First-principles data

## hydroxylated monoclinic HfO2(-111), with 2.3 terminal OH and 2.3 bridging OH per nm², C atom (in C8H11O2Si; bonded to H and 2 C; one of 5 alike) of the adsorbed product of the step O-H* + SiPh(OMe)3 → O-SiPh(OMe)2* + MeOH, coverage 0.76 per nm²
HSE06 ΔSCF on r2SCAN+rVV10 geometries results
remark: not checked against measurements; the product may have lower forms
core-level C 1s binding-energy shift (relative to C bonded to H and 2 C in gaseous SiPh(OMe)3, a mean over 2 such atoms): -0.56 eV

## (101) surface of α-cristobalite SiO2 with a single-silanol density of 4.9 nm⁻², C atom (in C10H26HfN3; bonded to 3 H and C; one of 5 alike) of the adsorbed product of the step O-Hf(NEt2)3* → O-Hf(NHEt)(NEt2)2* + CH2=CH2 (earlier: Hf(NEt2)4 binds at O-H and loses NEt2 as HNEt2), coverage 0.61 per nm²
r2SCAN ΔSCF on r2SCAN+rVV10 geometries results
remark: not checked against measurements; the product may have lower forms
core-level C 1s binding-energy shift (relative to C bonded to 3 H and C in gaseous Hf(NEt2)4): -0.08 eV